Computed values

According to r²SCAN+rVV10, one N2 molecule in methyl-terminated OSG (SiCOH) with Me/Si ≈ 0.33 (Si$_{30}$C$_{10}$O$_{55}$H$_{30}$ cell) (lowest-energy interstitial site of one cell, centre 2.81 Å from the nearest pristine host atom, shortest contact with the host N···H 2.88 Å, static configuration) (remark: the glass is a bond-switching model) has a harmonic vibrational frequency of the guest's highest mode with the glass atoms frozen of 2490 cm-1, a harmonic wavenumber ν̃ of the 2nd highest guest mode in a rigid glass matrix of 100 cm-1, a harmonic vibrational frequency of the guest's 3rd highest mode with the glass atoms frozen of 80 cm-1, an ω$_{harm}$ of the guest (4th highest mode, fixed host) of 70 cm-1 and an ω$_{harm}$ of the guest (5th highest mode, fixed host) of 50 cm-1.
According to r²SCAN+rVV10, one triplet O2 molecule in Si$_2$N$_2$O (amorphous) (in one cell's bottleneck (nearest atom of the empty glass 1 Å from its center), at the TS, where the tightest contact is O···O at 2.14 Å) (remark: a learned potential made the glass; the search can miss sites where the gas takes an electron or reacts; for the intact gas, which may also react with the glass; the gas reacts beyond the saddle; the gas is partly an ion, which semilocal DFT favours; another electronic state may be lower) has a harmonic vibrational frequency of the guest's highest mode with the glass atoms frozen of 1310 cm-1, a harmonic wavenumber ν̃ of the 2nd highest guest mode in a rigid glass matrix of 430 cm-1, a harmonic vibrational frequency of the guest's 3rd highest mode with the glass atoms frozen of 410 cm-1, an ω$_{harm}$ of the guest (4th highest mode, fixed host) of 260 cm-1 and an ω$_{harm}$ of the guest (5th highest mode, fixed host) of 170 cm-1.
At the r²SCAN+rVV10 level, one CH4 molecule in a-SiBCN (8 at.% H, Si$_{28}$B$_{24}$N$_{54}$C$_8$H$_{10}$ supercell) (transition structure at the bottleneck site of one cell, centred 1.58 Å from the nearest atom of the original gas-free glass, encircled by 7 Si, 2 B and 9 N ring atoms, nearest contact hydrogen to hydrogen at 1.57 Å) (remark: the glass is a bond-switching model; for the intact gas, which may also react with the glass) shows an ω$_{harm}$ of the guest (13th highest mode, fixed host) of 290 cm-1 and an ω$_{harm}$ of the guest (14th highest mode, fixed host) of 160 cm-1.
According to r²SCAN+rVV10, one H2O molecule in amorphous SiCN:H with a hydrogen content of 21 at.% (simulation cell Si$_{46}$N$_{32}$C$_{26}$H$_{28}$) (at rest in the deepest energy well of a single cell, centered 1.9 Å from the closest atom of the undisturbed matrix, with a closest H–H contact of 1.59 Å) (remark: the glass is a bond-switching model; for the intact gas, which may also react with the glass) has an ω$_{harm}$ of the guest (7th highest mode, fixed host) of 180 cm-1, an ω$_{harm}$ of the guest (8th highest mode, fixed host) of 150 cm-1 and an ω$_{harm}$ of the guest (9th highest mode, fixed host) of 110 cm-1.
According to r²SCAN+rVV10, one NH3 molecule in amorphous SiO$_2$ containing one OH for every six silicon atoms (simulated as Si$_{36}$O$_{75}$H$_6$) (lowest-energy interstitial site of one cell, centre 2.25 Å from the nearest pristine host atom, shortest contact with the host N···H 1.60 Å, static configuration) (remark: the glass is a bond-switching model) has a harmonic vibrational frequency of the guest's highest mode with the glass atoms frozen of 3550 cm-1, a harmonic wavenumber ν̃ of the 2nd highest guest mode in a rigid glass matrix of 3540 cm-1, a harmonic vibrational frequency of the guest's 3rd highest mode with the glass atoms frozen of 3430 cm-1, an ω$_{harm}$ of the guest (4th highest mode, fixed host) of 1650 cm-1, an ω$_{harm}$ of the guest (5th highest mode, fixed host) of 1630 cm-1 and an ω$_{harm}$ of the guest (6th highest mode, fixed host) of 1140 cm-1.
According to r²SCAN+rVV10, one NH3 molecule in hydrogenated amorphous silicon carbonitride (SiCN:H) with 39% H (modelled as Si36N22C28H54) (at one cell's bottleneck, in a ring of 13 Si, 10 C and 3 N atoms, centred 1.84 Å from the nearest atom of the undisturbed glass, closest contact H to H 2.01 Å, at the transition state) (remark: the glass is a bond-switching model) has an ω$_{harm}$ of the guest (7th highest mode, fixed host) of 400 cm-1, an ω$_{harm}$ of the guest (8th highest mode, fixed host) of 290 cm-1, an ω$_{harm}$ of the guest (9th highest mode, fixed host) of 220 cm-1, an ω$_{harm}$ of the guest (10th highest mode, fixed host) of 210 cm-1 and an ω$_{harm}$ of the guest (11th highest mode, fixed host) of 160 cm-1.
According to r²SCAN+rVV10, one Cl2 molecule in amorphous silicon oxycarbide with 9% C and no H (modelled as Si42C10O64) (at one cell's lowest site, centred 3.28 Å from the nearest atom of the undisturbed glass, closest contact Cl to O 2.73 Å, at rest) (remark: the glass is a bond-switching model; for the intact gas, which may also react with the glass) has a harmonic vibrational frequency of the guest's highest mode with the glass atoms frozen of 540 cm-1, a harmonic wavenumber ν̃ of the 2nd highest guest mode in a rigid glass matrix of 110 cm-1, a harmonic vibrational frequency of the guest's 3rd highest mode with the glass atoms frozen of 110 cm-1, an ω$_{harm}$ of the guest (4th highest mode, fixed host) of 80 cm-1, an ω$_{harm}$ of the guest (5th highest mode, fixed host) of 60 cm-1 and an ω$_{harm}$ of the guest (6th highest mode, fixed host) of 40 cm-1.
At the r²SCAN+rVV10 level, one NH3 molecule in OSG network (SiCOH) of composition Si$_{22}$C$_{22}$O$_{33}$H$_{66}$ with as many CH3 groups as silicon atoms (in one cell's bottleneck (nearest atom of the empty glass 1.61 Å from its center), at the TS, where the tightest contact is H···H at 1.97 Å) (remark: the glass is a bond-switching model; one of the path's saddles is unconfirmed, so the barrier may be too low; a lower path may be missing; the top is approximate, as no saddle converged) shows an ω$_{harm}$ of the guest (7th highest mode, fixed host) of 330 cm-1, an ω$_{harm}$ of the guest (8th highest mode, fixed host) of 280 cm-1, an ω$_{harm}$ of the guest (9th highest mode, fixed host) of 240 cm-1, an ω$_{harm}$ of the guest (10th highest mode, fixed host) of 190 cm-1 and an ω$_{harm}$ of the guest (11th highest mode, fixed host) of 130 cm-1.
According to r²SCAN+rVV10, one CO2 molecule in Si$_{40}$C$_{44}$H$_{60}$ model of a-SiC:H at 42 at% H (lowest-energy interstitial site of one cell, centre 2.87 Å from the nearest pristine host atom, shortest contact with the host O···H 2.44 Å, static configuration) (remark: the glass is a bond-switching model; for the intact gas, which may also react with the glass) has a harmonic vibrational frequency of the guest's highest mode with the glass atoms frozen of 2400 cm-1, a harmonic wavenumber ν̃ of the 2nd highest guest mode in a rigid glass matrix of 1350 cm-1, a harmonic vibrational frequency of the guest's 3rd highest mode with the glass atoms frozen of 640 cm-1, an ω$_{harm}$ of the guest (4th highest mode, fixed host) of 630 cm-1, an ω$_{harm}$ of the guest (5th highest mode, fixed host) of 90 cm-1 and an ω$_{harm}$ of the guest (6th highest mode, fixed host) of 90 cm-1.
At the r²SCAN+rVV10 level, one Xe atom in amorphous SiO$_2$ (densified) (lowest-energy interstitial site of one cell, centre 2.69 Å from the nearest pristine host atom, shortest contact with the host Xe···O 3.01 Å, static configuration) (remark: the glass is a bond-switching model) shows a harmonic vibrational frequency of the guest's highest mode with the glass atoms frozen of 100 cm-1, a harmonic wavenumber ν̃ of the 2nd highest guest mode in a rigid glass matrix of 100 cm-1 and a harmonic vibrational frequency of the guest's 3rd highest mode with the glass atoms frozen of 80 cm-1.
According to r²SCAN+rVV10, one CO2 molecule in Si$_{27}$C$_{18}$O$_{45}$H$_{54}$ supercell representing low-k OSG (SiCOH) with 2 terminal methyls per 3 Si (guest at the saddle point, in the migration bottleneck of one glass model, centred 1.68 Å from the nearest atom before gas insertion, tightest contact O to H 2.33 Å) (remark: the glass is a bond-switching model) has a harmonic vibrational frequency of the guest's highest mode with the glass atoms frozen of 2410 cm-1, a harmonic wavenumber ν̃ of the 2nd highest guest mode in a rigid glass matrix of 1350 cm-1, a harmonic vibrational frequency of the guest's 3rd highest mode with the glass atoms frozen of 640 cm-1, an ω$_{harm}$ of the guest (4th highest mode, fixed host) of 640 cm-1, an ω$_{harm}$ of the guest (5th highest mode, fixed host) of 160 cm-1 and an ω$_{harm}$ of the guest (6th highest mode, fixed host) of 110 cm-1.
According to r²SCAN+rVV10, one H2 molecule in fluorinated silica glass (SiOF) at 7 at.% F (simulated as Si$_{36}$F$_8$O$_{68}$) (lowest-energy interstitial site of one cell, centre 2.97 Å from the nearest pristine host atom, shortest contact with the host H···F 2.82 Å, static configuration) (remark: the glass is a bond-switching model) has a harmonic vibrational frequency of the guest's highest mode with the glass atoms frozen of 4360 cm-1, a harmonic wavenumber ν̃ of the 2nd highest guest mode in a rigid glass matrix of 200 cm-1, a harmonic vibrational frequency of the guest's 3rd highest mode with the glass atoms frozen of 150 cm-1 and an ω$_{harm}$ of the guest (4th highest mode, fixed host) of 130 cm-1.